First-principles data

Q: What does rigid-ion Morse (force field) give for ordered SrZr0.5Ti0.5O3 in I4/m, tetragonal?
A: The average volume per atom is 13 Å^3/atom.